Simulation summary

r2SCAN run on Pt6Cu5Sn (Cmmm) finished: bare Drude plasma energy = 6.12 eV, smallest principal value of unscreened ħω_p = 5.86 eV, −ε′/ε″ (633 nm) = 0.25, α_s (opaque sample) = 35 %, visible light transmission (VLT) through a 10 nm film = 25 %, width of the photon-energy range with hyperbolic dispersion = 0.00 eV
r2SCAN run on Ba4IrGa (C2/c) finished: calculated band gap = 0.00 eV
r2SCAN run on TaNbMo2 (F-43m) finished: DOS at E_F with SOC = 0.64 per eV per atom
r2SCAN+rVV10 run on CsRbGeI₄ (I4mm) finished: m_n* parallel to the (001) plane = 0.13 m_0, c-axis electron effective mass = 16 m_0
r2SCAN run on yttrium bismuth oxide (YBiO₃) (R3̄) finished: m_n* parallel to the (001) plane = 1.4 m_0, c-axis electron effective mass = 0.37 m_0
r2SCAN+rVV10 shifted to the HSE06 gap run on Cd₃AsBrCl₂ (Pm) finished: refractive index in the long-wavelength limit = 2.18, ε_∞ = 4.76, optical constant n at 589 nm = 2.38, zero-frequency electronic birefringence Δn(0) = 0.163, birefringence (λ = 589 nm) = 0.225, energy at which direct absorption first reaches 1 per micrometre = 1.81 eV
r2SCAN run on barium rhodium silicide (BaRhSi₂) (Cmcm) finished: average atomic basin volume of barium from Bader analysis = 26.8 Å³, average atomic basin volume of rhodium from Bader analysis = 21.4 Å³, average atomic basin volume of silicon from Bader analysis = 19.2 Å³
r2SCAN run on Ta-Nb-Pt compound TaNb₆Pt (Amm2) finished: plasma energy = 4.92 eV, root-mean-square Fermi velocity = 5.32 ×10⁵ m/s, ρ_0 × λ = 11.7 ×10⁻¹⁶ Ω m², min. plasma freq. = 4.43 eV, ω_p,max = 5.48 eV, best-axis ρλ = 9.82 ×10⁻¹⁶ Ω m²